{"formula": "ZnIn4P4Se", "sg": "R3m", "xc": "r2SCAN meta-GGA", "density [g/cm³]": 4.788, "mean distance to the nearest neighbour [Å]": 2.496, "lattice constant a [Å]": 4.153, "lattice constant c [Å]": 50.68, "mean distance from the Se site to its 4 nearest neighbours [Å]": 2.568}
{"formula": "Pt3PdLa4Si4", "sg": "C2, monoclinic", "case": "biaxial ε∥ = +1%, (001) plane", "xc": "mBEEF", "density of states within about 0.4 eV of the Fermi level [states/eV per atom]": 0.602}
{"formula": "Ag3W5", "sg": "Cmm2, orthorhombic", "xc": "optB86b-vdW", "remark": "doubtful: it includes the strain energy of another functional's geometry", "formation energy [eV/atom]": 0.3}
{"formula": "TiHfCd2O6", "sg": "R3, rhombohedral", "case": "under uniaxial strain of -1.5% in the [0001] direction", "xc": "PET-OMat-S (machine-learned potential)", "volume [Å³/atom]": 13}
{"formula": "indium monobismuthide", "sg": "P4/nmm, tetragonal", "case": "under uniaxial strain of -2% in the [110] direction", "xc": "r2SCAN meta-GGA", "remark": "doubtful: the k-mesh, or the interpolation on it, may be too coarse", "density of states within about 0.2 eV of the Fermi level [states/eV per atom]": 0.227, "mean Fermi velocity [10⁵ m/s]": 6.057}
{"formula": "CuVO2", "sg": "P6_3/mmc, hexagonal", "xc": "AM05", "net magnetic moment [μB/atom]": 0.1}
{"formula": "BiCu2SbS2Cl4", "sg": "Amm2, orthorhombic", "xc": "PBEsol+D3(BJ)", "formation energy [eV/atom]": -0.7}
{"formula": "AlTi4GeC2", "sg": "P-6m2, hexagonal", "xc": "SCAN", "remark": "doubtful: it includes the strain energy of another functional's geometry", "formation energy [eV/atom]": -0.9}
{"formula": "arsenic dioxide", "sg": "Pmna, orthorhombic", "case": "at a pressure of 6 GPa", "xc": "r²SCAN+D3(BJ)", "lattice constant a [Å]": 5.953, "lattice constant b [Å]": 4.839, "lattice constant c [Å]": 5.001, "density [g/cm³]": 4.930, "mean distance to the nearest neighbour [Å]": 1.772, "shortest distance from As to its first shell of neighbours [Å]": 1.765}
{"formula": "Ga3InB4Se8", "sg": "P3m1, trigonal", "xc": "MACE-MPA-0+D3(BJ) (machine-learned potential)", "remark": "without LO-TO splitting", "highest zone-center phonon frequency [cm-1]": 661}
{"formula": "Pt2Ca3Sr2", "sg": "C2/m, monoclinic", "xc": "DFT (PBEsol)", "lowest optical phonon at the zone centre (negative if imaginary) [cm⁻¹]": 54.13}
{"formula": "NiCoTi2Si2", "sg": "R3m, rhombohedral", "case": "biaxial ε∥ = +1%, (0001) plane", "xc": "TM", "calculated band gap [eV]": 0.0}
{"formula": "Ga2In2BAs5", "sg": "R3m, rhombohedral", "xc": "r2SCAN meta-GGA", "volume [Å³/atom]": 23}
{"formula": "ZrPdAuPb", "sg": "F-43m", "xc": "HSE06 hybrid DFT", "density of states within about 0.2 eV of the Fermi level [states/eV per atom]": 0.302, "mean Fermi velocity [10⁵ m/s]": 8.807}
{"formula": "Ta2Ge", "sg": "I4/mmm, tetragonal", "case": "same cell size and shape as Ta2Sn", "xc": "HSE06 hybrid DFT", "bulk modulus [GPa]": 124}
{"formula": "CoZnCsH6", "sg": "P312, trigonal", "case": "at a pressure of 3 GPa", "xc": "GLLB-SC", "hole mass (harmonic mean over directions) [m_e]": 1.363}